Computed values

Q: What does rev-vdW-DF2 give for a freestanding sheet of ordered GeSe0.5Te0.5 (space group No. 160) (3 monolayers)?
A: The average nearest-neighbor distance ⟨d_NN⟩ is 2.695 Å, the vertical distance between the top and bottom atoms is 21.41 Å and the mean interlayer distance is 8.050 Å.

Task: estimate the HSE06 result for Al2Se3 (110) (space group No. 44) (slab thickness = 10.9 Å).
Answer: average nearest-neighbor distance ⟨d_NN⟩ 2.328 Å, slab thickness between the outermost nuclei 9.833 Å and shortest interatomic distance 2.272 Å

Task: estimate the HSE06+D3 result for a freestanding sheet of AsP5 (space group No. 8) (3 monolayers).
Answer: average nearest-neighbor distance ⟨d_NN⟩ 2.238 Å, vertical distance between the top and bottom atoms 13.73 Å and mean interlayer distance 5.349 Å

Q: What does PBEsol give for a (001) film of TaNb11 (about 15 Å thick, with W for the outermost Nb)?
A: The average nearest-neighbor distance ⟨d_NN⟩ is 2.733 Å, the vertical distance between the top and bottom atoms is 12.52 Å and the substituent–host NN distance in the slab is 2.606 Å.

Q: What does PBEsol give for RbGeSbBr6 (11-20) (space group No. 149) (slab thickness = 7.2 Å)?
A: The average nearest-neighbor distance ⟨d_NN⟩ is 2.685 Å, the slab thickness between the outermost nuclei is 6.086 Å and the shortest interatomic distance is 2.443 Å.

Task: estimate the r2SCAN result for Ti6N5 (110) (space group No. 12) (slab thickness = 4.3 Å).
Answer: average nearest-neighbor distance ⟨d_NN⟩ 1.971 Å, slab thickness between the outermost nuclei 3.248 Å and shortest interatomic distance 1.918 Å

Task: estimate the r2SCAN result for SrLaPd2As2 (11-20) (space group No. 164) (slab thickness = 8.6 Å).
Answer: average nearest-neighbor distance ⟨d_NN⟩ 2.682 Å, slab thickness between the outermost nuclei 6.656 Å and shortest interatomic distance 2.460 Å

Q: What does r2SCAN give for Mg3RhCu2 (110) (space group No. 123) (slab thickness = 6.6 Å)?
A: The average nearest-neighbor distance ⟨d_NN⟩ is 2.633 Å, the slab thickness between the outermost nuclei is 4.580 Å and the shortest interatomic distance is 2.576 Å.

Task: estimate the r2SCAN result for the (11-20) surface of ScHfN2 (space group R-3m) (7.9 Å film).
Answer: average nearest-neighbor distance ⟨d_NN⟩ 2.150 Å, slab thickness between the outermost nuclei 6.184 Å and shortest interatomic distance 2.111 Å

Task: estimate the PBEsol result for a (100)-cut slab of CrB (~9 Å thick, outermost Cr replaced by Mo).
Answer: average nearest-neighbor distance ⟨d_NN⟩ 1.947 Å, vertical distance between the top and bottom atoms 7.404 Å and substituent–host NN distance in the slab 2.186 Å

Q: What does HSE06 give for the (110) surface of InSnI3 (space group C2/m) (4.3 Å film)?
A: The average nearest-neighbor distance ⟨d_NN⟩ is 2.961 Å, the slab thickness between the outermost nuclei is 3.802 Å and the shortest interatomic distance is 2.851 Å.

Q: What does r2SCAN give for Ta2WMn (001) (space group No. 51) (slab thickness = 8.8 Å)?
A: The average nearest-neighbor distance ⟨d_NN⟩ is 2.643 Å, the slab thickness between the outermost nuclei is 6.500 Å and the shortest interatomic distance is 2.618 Å.

Q: What does PBEsol give for L21 TiCo2Sn (110) (slab thickness = 4.2 Å)?
A: The average nearest-neighbor distance ⟨d_NN⟩ is 2.342 Å, the slab thickness between the outermost nuclei is 2.663 Å and the shortest interatomic distance is 2.257 Å.

Q: What does HSE06 give for NaLi2Sb (110) (space group No. 225) (slab thickness = 12.0 Å)?
A: The average nearest-neighbor distance ⟨d_NN⟩ is 2.854 Å, the slab thickness between the outermost nuclei is 9.856 Å and the shortest interatomic distance is 2.750 Å.

Task: estimate the r2SCAN result for Y2Rh2Zn (010) (space group No. 71) (slab thickness = 8.7 Å).
Answer: average nearest-neighbor distance ⟨d_NN⟩ 2.633 Å, slab thickness between the outermost nuclei 8.120 Å and shortest interatomic distance 2.442 Å

Task: estimate the HSE06 result for Cu2CdGeSTe3 (010) (space group No. 8) (slab thickness = 4.2 Å).
Answer: average nearest-neighbor distance ⟨d_NN⟩ 2.404 Å, slab thickness between the outermost nuclei 4.221 Å and shortest interatomic distance 2.230 Å

Task: estimate the HSE06 result for the (100) surface of KAgSe (space group P4/nmm) (4.4 Å film).
Answer: average nearest-neighbor distance ⟨d_NN⟩ 2.800 Å, slab thickness between the outermost nuclei 2.909 Å and shortest interatomic distance 2.639 Å

Task: estimate the r2SCAN result for VPd2Ag (110) (space group No. 123) (slab thickness = 9.8 Å).
Answer: average nearest-neighbor distance ⟨d_NN⟩ 2.587 Å, slab thickness between the outermost nuclei 8.194 Å and shortest interatomic distance 2.420 Å

Q: What does r2SCAN give for Ti2Sn (10-10) (space group No. 194) (slab thickness = 16.3 Å)?
A: The average nearest-neighbor distance ⟨d_NN⟩ is 2.748 Å, the slab thickness between the outermost nuclei is 15.42 Å and the shortest interatomic distance is 2.695 Å.

Q: What does r2SCAN give for Sc4Rh2CuZn (10-10) (space group No. 166) (slab thickness = 5.3 Å)?
A: The average nearest-neighbor distance ⟨d_NN⟩ is 2.619 Å, the slab thickness between the outermost nuclei is 4.036 Å and the shortest interatomic distance is 2.528 Å.

Task: estimate the HSE06 result for the (11-20) surface of ScCuOS (space group R-3m) (3.6 Å film).
Answer: average nearest-neighbor distance ⟨d_NN⟩ 2.077 Å, slab thickness between the outermost nuclei 2.343 Å and shortest interatomic distance 1.950 Å

Task: estimate the HSE06 result for Li2SrSe2 (11-20) (space group No. 164) (slab thickness = 12.9 Å).
Answer: average nearest-neighbor distance ⟨d_NN⟩ 2.637 Å, slab thickness between the outermost nuclei 10.70 Å and shortest interatomic distance 2.488 Å

Q: What does r2SCAN give for the (11-20) surface of IrSb (space group P63/mmc) (6.0 Å film)?
A: The average nearest-neighbor distance ⟨d_NN⟩ is 2.624 Å, the slab thickness between the outermost nuclei is 4.029 Å and the shortest interatomic distance is 2.588 Å.

Task: estimate the r2SCAN result for the (001) surface of pyrite-type PbO2 (space group Pa-3) (5.4 Å film).
Answer: average nearest-neighbor distance ⟨d_NN⟩ 2.080 Å, slab thickness between the outermost nuclei 4.439 Å and shortest interatomic distance 2.056 Å